- amorphous oxide of In and Zn in the atomic ratio 5:1, O atom (bonded to 4 In; to 3 In without the defect; 2.53 Å from the defect) at an O vacancy holding one H (charge +1; as H on metal; the missing O was bonded to 4 In; nearest metals In at 2.2 Å, In at 2.3 Å, In at 2.5 Å, In at 2.7 Å and Zn at 2.9 Å): DFT-r2SCAN (remark: such values missed their lab check; a learned potential made the glass) ¹⁷O C_Q 3.07 MHz, η_Q 0.46
- amorphous oxide of Ga and Zn in the atomic ratio 1:1, metal with a share of the trapped electrons at interstitial H (charge -1; with two electrons trapped on metals): LAK on r2SCAN geometries (remark: such values missed their lab check; a learned potential made the glass; some sites may ionize in a larger cell; most sites include a lasting rearrangement of the glass; most sites are probably less stable than at charge +1) arithmetic mean of the unsigned ⁶⁷Zn quadrupole couplings C_Q (eQV_zz/h) at 10 such zinc sites 22.1 MHz, ⁶⁷Zn NMR quadrupolar coupling magnitude abs(C_Q), lowest of 10 Zn sites 13.1 MHz, 10-site maximum of the magnitude of C_Q = eQV_zz/h for Zn-67 where the atom in question is Zn 40.8 MHz, 1σ scatter of absolute ⁶⁷Zn C_Q values over 10 sites occupied by Zn 8.8 MHz, arithmetic mean of the unsigned ⁷¹Ga quadrupole couplings C_Q (eQV_zz/h) at 6 such gallium sites 26.7 MHz, absolute ⁷¹Ga C_Q (lowest of 6 sites where that metal is Ga) 20.7 MHz
- phosphorus-doped germanium (Fd-3m) with a substitutional dopant concentration of 8.1×10²⁰ cm⁻³ (1.85 at.%), neutral dopants in a periodic supercell, undoped r2SCAN lattice parameters, without SOC, CBM taken at L: TASK on r2SCAN geometries (remark: the same calculation in HSE06 missed its lab check) increase in the optical gap ΔE_g,opt (undoped host, rigid bands, equal electron density) 0.584 eV, rigid-band electron optical effective mass of the undoped host at equal carrier density 0.171 m_0, bare plasma frequency ω_p of the pristine host under rigid-band n-type doping to the same carrier density 2.56 eV
- otherwise clean Al₀.₅Ga₀.₅As(110) surface, reaction H* + H* → H2(g) (recombinative desorption) at two bonded surface atoms (Ga-H and As-H), 1.36 nm² supercell: RPBE//r2SCAN+rVV10 (remark: not checked against measurements; one random arrangement of the alloy) reaction energy to the separated products -0.19 eV, reaction energy to the adsorbed products, before desorption -0.11 eV, energy needed to release the adsorbed product into the gas phase -0.08 eV
- splitting of adsorbed Ta(CH₃)(NH₂)Cl₂ into adsorbed Ta(CH₃)(NH)Cl₂ and one hydrogen adatom on the nitrogen-terminated (10-11) plane of epsilon-phase TaN: optB88-vdW//rev-vdW-DF2 (remark: the same calculation in rev-vdW-DF2 missed its lab check) barrier height from the adsorbed reactant to the transition state 1.05 eV
- Cl atom elimination from TaCl₄Br upon gas-phase electron capture to leave the TaCl₃Br⁻ anion: r2SCAN-D4//ωB97X-D3(BJ) (remark: not checked against measurements; a ground state's spin is unsure) 0 K thermochemical threshold energy 1.97 eV
- unsupported 5-cation-layer (111) slab cleaved from ferroelectric o-Hf₀.₅Zr₀.₅O₂ (Pca21), polar axis c, Hf and Zr in alternate planes, at -3% biaxial strain, with 1 × (OH⁻ added on the positive face and H⁺ added on the negative face) per 43 Å² cell: r2SCAN+rVV10 (remark: not checked against measurements) ⟨q_Bader⟩ of cations in cation layer 1 (numbered from the surface that P points to) 2.64 e, ⟨q_Bader⟩ of cations in cation layer 2 (numbered from the surface that P points to) 2.66 e, ⟨q_Bader⟩ of cations in cation layer 3 (numbered from the surface that P points to) 2.66 e, ⟨q_Bader⟩ of cations in cation layer 4 (numbered from the surface that P points to) 2.67 e, ⟨q_Bader⟩ of cations in cation layer 5 (numbered from the surface that P points to) 2.64 e
- LiRuGa2 [Fm-3m]: DFT-r2SCAN (remark: not checked against measurements) contribution of open sheets to the total Fermi surface area 47 %, fraction of the total Fermi surface area in closed hole pockets 22 %, fraction of the total Fermi surface area in closed electron pockets 30 %
- SiHN(C(CH₃)(NCH₃))(CH₃)_ad → SiN(C(CH₃)(NCH₃))(CH₃)_ad + H_ad on NiSi₂(111) (Si termination): r2SCAN+rVV10//rev-vdW-DF2 (remark: not checked against measurements) reaction energy at infinite separation of the adsorbed species -0.01 eV
- Zr₂Si (dizirconium silicide) [I4/mcm, tetragonal], 0.2 atomic percent excess silicon: RPBE + dilute-defect thermodynamics (remark: the same calculation in r2SCAN missed its lab check on diffusion in compounds) effective E_a of diffusion by the Zr vacancy mechanism at 300 °C, basal plane, sum of formation and migration energies 4.31 eV
- AlN(0001) with 0.75 ML NH₂ and 0.25 ML NH₃ on the top-layer Al atoms, band of the N-H stretch of hydrogen-bonded NH3 bonded to Al (the lower in wavenumber of 2 such; 3 modes per cell), 1.0 nm² surface cell: r2SCAN+rVV10 (remark: the slab has an unscreened polarization field) harmonic vibrational frequency of the band's lowest mode 2946 cm^-1, harmonic frequency ω of the band's highest-frequency mode 2951 cm^-1
- Si₄₀O₄₀N₁₈C₁₀H₁₄ model of amorphous SiOCN with 11 at.% hydrogen, reaction Si-N + HCl → Si-Cl + H-N of one molecule with one Si-N bond, at one 1.69 Å bond picked for a low transition state, with the attacked Si bonded to 2 O and 2 N, and the leaving N to 1 H and 2 Si at angles of 117° and 135° to the bond, before the molecule comes: r2SCAN+rVV10 (remark: the glass is a bond-switching model) Bader charge on the attacked Si atom 3.18 e, atoms-in-molecules (AIM) net charge of the leaving nitrogen -1.97 e
- β-ZrF4(100), reaction ZrH2* + 2 F* → Zr vacancy + ZrH2F2(g) at a top Zr atom (originally bonded to 6 F), 1.54 nm² cell: HSE06-D3(BJ)//r2SCAN+rVV10 (remark: not checked against measurements) desorption energy (E_des) of the etch product 3.29 eV
- gaseous HfCl3(OMe), name: trichloro(methoxo)hafnium: ωB97X-D3(BJ) centre-to-ligand Hf–Cl distance 2.340 Å, d(Hf–O) 1.873 Å, Cl–Hf–Cl angle 110 °, smallest Cl–Hf–O bond angle 108 °, largest Cl–Hf–O bond angle 109 °
- gas-phase dissociative electron attachment e⁻ + AlMe(OtBu) → AlMe + OtBu⁻: B2GP-PLYP-D3(BJ)//ωB97X-D3(BJ) (remark: not checked against measurements) 0 K thermochemical threshold energy 1.71 eV
- Sn on In's site with added H near the interface of amorphous Al2O3 on bixbyite In2O3(001), 0.9 Å into the bixbyite In2O3 from interface 1: DFT-r2SCAN (remark: one site in one model; the passivant doesn't stay bonded at the defect; its depth differs with its charge; not checked against measurements) binding energy of H relative to a free H atom (positive if bound), charge state +1 before and after binding -0.18 eV